First-principles data

* H-terminated GaN(0001) apart from the reaction site, reaction NH2* + H* → NH3(g) (recombinative desorption) at two neighbouring top atoms (In-NH2 and Ga-H), H-covered to 0.75 monolayer, 1.05 nm² periodic surface cell: RPBE//r2SCAN+rVV10 (remark: r2SCAN+rVV10 missed its lab check on barriers; the surface rearranged as it relaxed) E_act 1.84 eV, Ea,rev (from adsorbed products) 1.80 eV, energetic span of the reaction path, desorption included (largest rise from any state to a later one) 1.84 eV
* mono-Cl-terminated Si(100)-(2×1) (one Cl bonded to each dimer atom), etch step (*Si)GeCl3 + HCl(g) → *SiH + GeCl4(g) (HCl breaking the last Ge-Si back bond; once the site has reacted with 2 Cl2; Ge in place of the reacting Si atom), 1.18 nm² surface cell: r2SCAN+rVV10 (remark: this method missed its lab check on barriers; includes the strain of a crowded layer) E_act relative to an intermediate state 0.61 eV, ETS relative to the separated reactants 0.09 eV, reverse activation barrier relative to the adsorbed products 2.60 eV
* amorphous HfO2 with 6.7 OH per nm², reaction C3H9OSi* + H2O → C3H10OSi + OH* at a full inhibitor layer of methoxytrimethylsilane (bound by SiMe3(OMe) + H* → SiC3H9* + CH4O; 2.5 per nm²), 1.19 nm² cell: optB88-vdW//r2SCAN+rVV10 (remark: r2SCAN+rVV10 missed its lab check on layers' densities and losses; one patch of a glass that a learned potential made) surface reaction barrier starting from the adsorbed state 1.07 eV, apparent activation energy relative to the separated reactants 0.12 eV, ΔEr for forming the adsorbed products from the non-interacting reactants -0.14 eV, reaction energy between isolated reactants and isolated products 0.59 eV, E_des of the gaseous product 0.74 eV
* bare TiN(100), reaction IMe → C5H7N2* + H* (by C-H scission, on the surface's metal atoms; IMe = 1,3-dimethylimidazol-2-ylidene), 1.16 nm² cell: rev-vdW-DF2//r2SCAN+rVV10 (remark: r2SCAN+rVV10 missed its lab check on barriers) surface reaction barrier starting from the adsorbed state 1.49 eV, apparent activation energy relative to the separated reactants 0.08 eV
* otherwise hydrogen-covered germanium (001)-(2×1) surface, reaction SiH3CH3(g) → SiH2CH3* + H* (dissociative adsorption) at the two atoms of one dimer (bare Ge and bare Ge), 2.56 nm² surface cell: r2SCAN+rVV10 (remark: this method missed its lab check on barriers) barrier height referenced to the adsorbed state 0.64 eV, TS energy vs. separated reactants 0.15 eV, Ea,rev 1.89 eV, Ea,overall (largest energy increase from any state to a later one) 0.64 eV
* a-Al₂O₃ slab with 7.2 surface OH per nm², reaction EtSH → SEt* + H* (by S-H scission; EtSH = ethanethiol), 1.11 nm² supercell: HSE06-D3(BJ)//r2SCAN+rVV10 (remark: r2SCAN+rVV10 missed its lab check on barriers; one patch of a glass that a learned potential made; the slab has a lower form) surface reaction barrier starting from the adsorbed state 0.64 eV, apparent activation energy relative to the separated reactants -0.25 eV
* amorphous WO3 with 4.1 OH per nm² (a model of tungsten's native oxide), reaction O-H* + Mo(C6H6)2 → O-Mo(C6H6)(C6H6·H)*, 1.46 nm² cell: HSE06-D3(BJ)//r2SCAN+rVV10 (remark: r2SCAN+rVV10 missed its lab check on barriers; a lower path may exist; a spin crossing wasn't calculated; an electron probably moves on adsorption; its electronic state is in doubt; may be too low, as electrons probably enter the slab's coarsely sampled conduction band; one patch of a glass that a learned potential made; the adsorbed molecule is an ion; the path was followed in a higher electronic state) surface reaction barrier starting from the adsorbed state 1.07 eV
* otherwise clean Si(001)-2×1, with its top three layers of Ge, reaction H* + H* → H2(g) (recombinative desorption) at neighbouring atoms of two dimers in one row (Ge-H and Ge-H), 2.36 nm² surface cell: RPBE//r2SCAN+rVV10 (remark: r2SCAN+rVV10 missed its lab check on barriers; a state with two lone dangling bonds may have a lower, spin-polarized form) E_act 1.11 eV, Ea,rev (from adsorbed products) 0.43 eV
* amorphous Si₃N₄, surface groups: 4.3 NH₂/nm² + 4.3 NH/nm², reaction N-H* + Mo(NtBu)2(NMe2)2 → N-Mo(NtBu)2(NMe2)* + HNMe2 (Mo(NtBu)2(NMe2)2 = bis(tert-butylimido)bis(dimethylamido)molybdenum) at a full inhibitor layer of butanal (bound by butanal → C4H8O*; 0.9 per nm²), 1.16 nm² supercell: optB88-vdW//r2SCAN+rVV10 (remark: not checked against measurements; crowded by its periodic images; its edge-sharing tetrahedra may be unusually reactive; one patch of a glass that a learned potential made; the slab has a lower form) surface reaction barrier starting from the adsorbed state 0.94 eV
* clean Mo(110) surface, reaction Al(iBu)3 → C12H26Al* + H* (by C-H scission; Al(iBu)3 = triisobutylaluminium), 1.54 nm² supercell: optB88-vdW//r2SCAN+rVV10 (remark: r2SCAN+rVV10 missed its lab check on barriers; a lower path may exist) surface reaction barrier starting from the adsorbed state 0.51 eV, apparent activation energy relative to the separated reactants -2.06 eV
* clean Si(001)-2×1, with one Sn atom just under the site, reaction SiH2Cl2(g) → SiHCl2* + H* (dissociative adsorption) at the two atoms of one dimer (bare Si and bare Si), 2.36 nm² cell: r2SCAN+rVV10 (remark: this method missed its lab check on barriers) barrier height referenced to the adsorbed state 0.16 eV, TS energy vs. separated reactants -0.23 eV, Ea,rev 2.12 eV, Ea,overall (largest energy increase from any state to a later one) 0.16 eV
* H-terminated 4H-SiC(0001) (one H per surface Si atom), etch step (*C)3SiH + HF(g) → (*C)2SiHF + *CH (HF breaking the Si-C back bond), 0.98 nm² surface cell: r2SCAN+rVV10 (remark: this method missed its lab check on barriers; on the hexagonally stacked one of this polytype's two terraces) E_act (adsorbed reactants → TS) 2.25 eV, ETS (relative to separated reactants) 2.15 eV, Ea,rev 1.65 eV
* wz-CoO(0001) with 5.7 bridging OH nm⁻², as a model of the native oxide on cobalt, reaction H2 → H* + H*, 1.40 nm² supercell: optB88-vdW//r2SCAN+rVV10 (remark: r2SCAN+rVV10 missed its lab check on barriers; this method nearly closes the oxide's gap) surface reaction barrier starting from the adsorbed state 0.35 eV, apparent activation energy relative to the separated reactants 0.27 eV
* adsorbate-free AlN(101̄0), etch step CH2F2(g) → CH2 (on 1 N) + 2 F (each on 1 Al) (CH2F2 breaking its C-F bond), 0.93 nm² surface cell: rev-vdW-DF2//r2SCAN+rVV10 (remark: not checked against measurements) E_act (adsorbed reactants → TS) 0.75 eV, ETS (relative to separated reactants) -0.08 eV, Ea,rev 5.26 eV
* α-cristobalite SiO2(101) with 4.9 single silanols per nm², etch step (*O)3SiF + HBr(g) → (*O)2SiBrF + *OH (HBr breaking the Si-O back bond), 1.63 nm² cell: HSE06-D3(BJ)//r2SCAN+rVV10 (remark: r2SCAN+rVV10 missed its lab check on barriers) E_act (adsorbed reactants → TS) 1.38 eV, ETS (relative to separated reactants) 1.02 eV, Ea,rev 0.19 eV
* hydroxylated MgO(111) (bridging OH coverage 13.1 nm⁻²), reaction OH* + CF3COOH → O2CCF3* + H2O (surface group's replacement), 0.91 nm² surface cell: r2SCAN+rVV10 (remark: not checked against measurements; a barrierless path may exist; a higher saddle may lie on the way; a lower path may exist; the saddle covers only a later part of the step; the saddle may be that of another motion) ΔE‡ (from the start of the path) 1.02 eV, TS energy vs. separated reactants -0.24 eV, reverse barrier relative to an intermediate state 1.12 eV
* clean Ru(0001) surface, reaction [C2F3O2]* + Hf(NMe2)4 → NMe2* + [C2F3O2]Hf(NMe2)3* (Hf(NMe2)4 = tetrakis(dimethylamido)hafnium) at a full inhibitor layer of CF3COOH (bound by CF3COOH → C2O2F3* + ½ H2; 6.3 per nm²), less one molecule per cell,, 1.57 nm² supercell: optB88-vdW//r2SCAN+rVV10 (remark: not checked against measurements; from a constrained structure, not a true saddle; the adsorbed precursor is ionized, so this holds only at about one per cell) surface reaction barrier starting from the adsorbed state 1.87 eV
* Cu native-oxide surrogate, Cu₂O(100) with 5.6 bridging OH per square nanometer, reaction Mo(C6H6)2 → C12H11Mo* + H* (by C-H scission), 1.43 nm² supercell: rev-vdW-DF2//r2SCAN+rVV10 (remark: r2SCAN+rVV10 missed its lab check on barriers; a lower path may exist) surface reaction barrier starting from the adsorbed state 1.53 eV
* bare Cu(111), reaction Hf(NEtMe)4 → Hf(NEtMe)3* + NEtMe* (Hf(NEtMe)4 = tetrakis(ethylmethylamido)hafnium), 1.48 nm² cell: rev-vdW-DF2//r2SCAN+rVV10 (remark: r2SCAN+rVV10 missed its lab check on barriers) surface reaction barrier starting from the adsorbed state 0.46 eV, apparent activation energy relative to the separated reactants -0.86 eV
* clean W(110) surface, reaction C4H11OSi* + H2O → SiMe3(OMe) + OH* at a full inhibitor layer of methoxytrimethylsilane (bound by SiMe3(OMe) → SiC4H11O* + ½ H2; 2.7 per nm²), 1.48 nm² supercell: rev-vdW-DF2//r2SCAN+rVV10 (remark: r2SCAN+rVV10 missed its lab check on layers' densities and losses; some of the layer's molecules broke further as it was packed) surface reaction barrier starting from the adsorbed state 0.59 eV, apparent activation energy relative to the separated reactants 0.24 eV, ΔEr for forming the adsorbed products from the non-interacting reactants -0.89 eV, reaction energy between isolated reactants and isolated products -0.49 eV, E_des of the gaseous product 0.40 eV
* hydrogenated amorphous silicon carbide (SiC:H) with 42% H (modelled as Si40C44H60), reaction Si-C + H2 → Si-H + H-C of one molecule with one Si-C bond, at the bond with the lowest transition state found: rev-vdW-DF2 on r2SCAN+rVV10 geometries (remark: barely checked against measurements; the glass is a bond-switching model; probably about 0.2 eV too low, to judge by coupled cluster on molecules) Ea (from the molecule's lowest state next to the bond) 1.21 eV